Calculated properties

| Formula | Symmetry | Case | Functional | Remark | Aluminum-27 nuclear quadrupole coupling eQV_zz/h [MHz] | Asymmetry of the EFG tensor | net unpaired spin inside the atomic Voronoi polyhedron [electrons] | Integrated s spin density inside the atomic PAW sphere [electrons] | Atomic p spin population ρ_p (PAW sphere) [electrons] | d-projected spin magnetization within the atom's PAW sphere [electrons] |
|---|---|---|---|---|---|---|---|---|---|---|
| wurtzite AlN | P63mc | Hf on Al's site next to a vacancy of N, charge -1, spin 1/2, about C1 symmetry, nucleus: Al with 3 N at 1.93 to 1.96 Å, 2.84 Å from the atom with the most spin | HSE | - | -5.86 | 0.40 | 0.144 | 0.021 | 0.029 | 0.005 |
| θ-aluminum(III) oxide | - | V_Al–Hf_Al pair, charge +1, spin 3/2, on the Al site with 4 O at a mean 1.77 Å and the Al site with 4 O at a mean 1.77 Å, about Cs symmetry, nucleus: Al with 4 O at 1.74 to 1.80 Å, 1.8 Å from the atom with the most spin, mean of 2 alike | HSE | the ground state is unsure | -7.02 | 0.29 | -0.002 | -0.003 | -0.005 | 0.002 |